Calculated properties

orthorhombic Cu12GeSiSn2 (Fmm2, No. 42), -3% (010) biaxial strain, out-of-plane dimension fixed; MACE-MPA-0 (machine-learned potential); strain-induced change in total energy: 22.51 meV per atom; mean in-plane stress (negative in compression): -9.734 GPa
FeNi3B2 (Fmm2), +2% uniaxial strain along [010]; PBEsol (remark: not the ground state); cell parameter a: 4.140 Å; unit cell dimension b: 7.171 Å; lattice parameter c: 6.964 Å; density: 8.145 g cm⁻³; average nearest-neighbour interatomic distance: 2.109 Å; smallest first-neighbour distance of boron: 2.070 Å